formula, case, theory, remark, common logarithm of the gas pressure p (bar) at 25 °C, common logarithm of the gas pressure p (bar) at 100 °C, common logarithm of the gas pressure p (bar) at 400 °C
one hydrogen atom introduced into the amorphous Ta₅₀C₂₅N₂₅ structure, "avg. over cells, lowest-energy site occupancy 1/2, equilibrium with H₂ (ideal gas)", r²SCAN, not checked against measurements; a cell of the glass isn't fully settled; a learned potential made the glass, -9.5, -6.3, -0.4
one sulfur atom introduced into the amorphous MoN structure, "mean over supercells, 50 % occupancy of the lowest-energy site vs. ideal triplet S₂ gas", r²SCAN, "not checked against measurements; a most stable site has a host atom moved to another place, and a lower one may have been missed; a cell of the glass isn't fully settled; a learned potential made the glass", -33.8, -25.0, -9.6
one hydrogen atom introduced into the amorphous W₆₄B₂₀N₁₆ structure, "avg. over cells, lowest-energy site occupancy 1/2, equilibrium with H₂ (ideal gas)", RPBE on rescaled r2SCAN geometries, not checked against measurements; a learned potential made the glass, 11.0, 10.1, 8.8
one fluorine atom introduced into the amorphous Hf₄₁Si₁₁N₄₈ structure, "avg. over cells, lowest-energy site occupancy 1/2, equilibrium with F₂ (ideal gas)", r²SCAN, "not checked against measurements; a most stable site has a host atom moved to another place, and a lower one may have been missed; a learned potential made the glass", -174.4, -137.7, -72.8
an extra H atom in amorphous Ru72B28, "mean over cells, most stable site half filled in equilibrium with ideal H2 gas", PBEsol on rescaled r2SCAN geometries, the same calculation in r2SCAN missed its lab check on diffusion barriers; a learned potential made the glass, -1.0, 0.5, 3.2
one hydrogen atom introduced into the amorphous W₃₆Si₁₄N₅₀ structure, "avg. over cells, lowest-energy site occupancy 1/2, equilibrium with H₂ (ideal gas)", RPBE on rescaled r2SCAN geometries, "not checked against measurements; a site's energy may be too low, if the glass itself settled; a learned potential made the glass", -1.8, -0.1, 3.1
one oxygen atom introduced into the amorphous TiSi structure, "mean over supercells, 50 % occupancy of the lowest-energy site vs. ideal triplet O₂ gas", PBEsol on rescaled r2SCAN geometries, "not checked against measurements; a site's energy may be too low, if the glass itself settled; a most stable site has a host atom moved to another place, and a lower one may have been missed; a learned potential made the glass", -125.2, -98.1, -50.3
one chlorine atom introduced into the amorphous Ta₅₀Si₂₀N₃₀ structure, "avg. over cells, lowest-energy site occupancy 1/2, equilibrium with Cl₂ (ideal gas)", RPBE on rescaled r2SCAN geometries, "not checked against measurements; a site's energy may be too low, if the glass itself settled; a most stable site has a host atom moved to another place, and a lower one may have been missed; the glass itself settled at a site, which makes this unsure; a learned potential made the glass", 25.8, 22.5, 16.5
an extra S atom in amorphous Ru50Ta50, "mean over cells, most stable site half filled in equilibrium with ideal triplet S2 gas", PBEsol on rescaled r2SCAN geometries, not checked against measurements; a learned potential made the glass, -66.9, -51.4, -24.1